Computed values

| Compound | Space group | Theory | Result | experimental value |
|---|---|---|---|---|
| RbAg2Sc3Te6 | C2/m | r²SCAN | ion-clamped dielectric constant 9.46 | - |
| iron titanium sulfide (FeTiS) | F4̄3m | HSE06 | ion-clamped dielectric constant 16.82; frequency of the lowest-lying optic mode at the zone centre 313 cm-1; frequency of the highest optical mode at the Γ point (LO–TO splitting included) 438 cm-1; average Born effective charge of Fe -6.24 e; largest principal refractive index 4.10 | - |
| thallium silver titanium telluride (TlAgTiTe₃) | P2₁/m | r²SCAN | ion-clamped dielectric constant 19.37; frequency of the lowest-lying optical mode 27 cm-1; frequency of the highest optical mode at the Γ point (LO–TO splitting included) 253 cm-1; average Born effective charge of Tl 2.61 e; largest principal refractive index 5.23 | - |
| PtSiS | P2₁3 | r²SCAN | ion-clamped dielectric constant 14.26; frequency of the lowest-lying optic mode at the zone centre 121 cm-1; frequency of the highest optical mode at the Γ point (LO–TO splitting included) 456 cm-1; dielectric factor 1/ε∞ − 1/ε0 in the Fröhlich coupling 0.0162 | - |
| AgC₄N₃ | Ima2 | r²SCAN | ion-clamped dielectric constant 3.34 | - |
| xenotime-type ScAsO₄ | - | r²SCAN | ion-clamped dielectric constant 3.84; frequency of the lowest-lying optical mode 96 cm-1; frequency of the highest optical mode at the Γ point (LO–TO splitting included) 951 cm-1; Reststrahlen band width (Re ε < 0) within 770–1250 cm⁻¹ 55 cm-1 | - |
| AuGaO3 | Pmma | r²SCAN | ion-clamped dielectric constant 5.58 | - |
| Tl2Se3 | C2/c | r²SCAN | ion-clamped dielectric constant 13.79 | - |
| cesium bismuth rhenium oxide (Cs₂BiReO₆) | R3 | r²SCAN | ion-clamped dielectric constant 3.36; frequency of the lowest-lying optic mode at the zone centre 41 cm-1; frequency of the highest optical mode at the Γ point (LO–TO splitting included) 905 cm-1 | - |
| thallium gold selenide (TlAu₃Se₂) | P3̄m1 | r²SCAN | ion-clamped dielectric constant 10.94 | - |
| Mg₉Se₈I₂ | P3̄m1 | r²SCAN | ion-clamped dielectric constant 5.44 | - |
| sodium vanadium molybdenum oxide (NaVMoO₆) | P2₁/m | r²SCAN | ion-clamped dielectric constant 3.93; frequency of the lowest-lying optic mode at the zone centre 60 cm-1; frequency of the highest optical mode at the Γ point (LO–TO splitting included) 1029 cm-1; lowest polar phonon frequency 64 cm-1; birefringence Δn at zero frequency 2.26 | - |
| MgBeS2 | I-42d | r²SCAN | ion-clamped dielectric constant 4.36; frequency of the lowest-lying optic mode at the zone centre 156 cm-1; frequency of the highest optical mode at the Γ point (LO–TO splitting included) 590 cm-1; average polar-mode frequency ⟨ω⟩ 355 cm-1 | - |
| schiavinatoite (NbBO₄) | - | r²SCAN | ion-clamped dielectric constant 5.47; frequency of the lowest-lying optic mode at the zone centre 150 cm-1; frequency of the highest optical mode at the Γ point (LO–TO splitting included) 1143 cm-1; average polar-mode frequency ⟨ω⟩ 374 cm-1 | - |
| cesium lithium tungsten oxide (CsLiWO₄) | P6₃ | r²SCAN | ion-clamped dielectric constant 2.51; frequency of the lowest-lying optic mode at the zone centre 23 cm-1; frequency of the highest optical mode at the Γ point (LO–TO splitting included) 970 cm-1 | - |
| Bi₂CsClF₆ | Cmcm | r²SCAN | ion-clamped dielectric constant 3.13 | - |
| K₃SbSe₄ | I4̄3m | r²SCAN | ion-clamped dielectric constant 4.51 | - |
| half-Heusler PdScSb | - | r²SCAN | ion-clamped dielectric constant 16.19; frequency of the lowest-lying optic mode at the zone centre 168 cm-1; frequency of the highest optical mode at the Γ point (LO–TO splitting included) 230 cm-1; dielectric factor 1/ε∞ − 1/ε0 in the Fröhlich coupling 0.0101 | - |
| ordered Sr₀.₅Ca₀.₅I₀.₅Br₁.₅ | Pc | r²SCAN | ion-clamped dielectric constant 3.43 | - |
| cubic perovskite SrCsF₃ | - | r²SCAN | ion-clamped dielectric constant 2.16; frequency of the lowest-lying optic mode at the zone centre 42 cm-1; frequency of the highest optical mode at the Γ point (LO–TO splitting included) 417 cm-1 | - |
| rutile TiO₂ | - | HSE06 | ion-clamped dielectric constant 6.01; frequency of the lowest-lying optic mode at the zone centre 74 cm-1; frequency of the highest optical mode at the Γ point (LO–TO splitting included) 829 cm-1; maximum principal-axis Born charge Z* for Ti 7.24 e; largest principal refractive index 2.59 | electronic permittivity = 7.37 (rutile, weighted mean over directions) |
| niobium oxide (Nb₂O₅) | C2 | r²SCAN | ion-clamped dielectric constant 4.83; frequency of the lowest-lying optical mode 65 cm-1; frequency of the highest optical mode at the Γ point (LO–TO splitting included) 1007 cm-1; largest principal refractive index 2.27; maximum principal-axis Born charge Z* for Nb 9.40 e | - |
| rhombohedral ZrPbO₃ | R3m | r²SCAN | ion-clamped dielectric constant 5.39; frequency of the lowest-lying optic mode at the zone centre 90 cm-1; frequency of the highest optical mode at the Γ point (LO–TO splitting included) 676 cm-1; average polar-mode frequency ⟨ω⟩ 119 cm-1 | ZrPbO3 (Pbam): electronic permittivity = 4.8 |
| ScCN₂H(CN₂) | Cm | r²SCAN | ion-clamped dielectric constant 3.87; frequency of the lowest-lying optic mode at the zone centre 144 cm-1; frequency of the highest optical mode at the Γ point (LO–TO splitting included) 3028 cm-1 | - |
| potassium palladium chloride (K₂PdCl₄) | P4/mmm | r²SCAN | ion-clamped dielectric constant 2.66; frequency of the lowest-lying optic mode at the zone centre 79 cm-1; frequency of the highest optical mode at the Γ point (LO–TO splitting included) 334 cm-1 | - |
| thallium barium selenide (TlBaSe₂) | I4̄2m | r²SCAN | ion-clamped dielectric constant 8.37 | - |
| potassium beryllium fluoride (K₃BeF₅) | I4/mcm | r²SCAN | ion-clamped dielectric constant 1.97 | - |
| ScI3Cl2 | C2/c | r²SCAN | ion-clamped dielectric constant 4.29 | - |
| lithium scandium sulfide (LiScS₂) | R3̄m | r²SCAN | ion-clamped dielectric constant 6.15; frequency of the lowest-lying optical mode 178 cm-1; frequency of the highest optical mode at the Γ point (LO–TO splitting included) 403 cm-1; largest principal refractive index 2.59; maximum principal-axis Born charge Z* for Sc 4.31 e | - |
| Pb₂CsClF₄ | R3̄m | r²SCAN | ion-clamped dielectric constant 3.06 | - |
| Mg₇H₁₀F₄ | C2/m | HSE06 | ion-clamped dielectric constant 2.16; frequency of the lowest-lying optic mode at the zone centre 46 cm-1; frequency of the highest optical mode at the Γ point (LO–TO splitting included) 1251 cm-1 | - |
| tetragonal InKRb₂F₆ | - | r²SCAN | ion-clamped dielectric constant 2.03; frequency of the lowest-lying optic mode at the zone centre -14 cm-1; frequency of the highest optical mode at the Γ point (LO–TO splitting included) 499 cm-1 | - |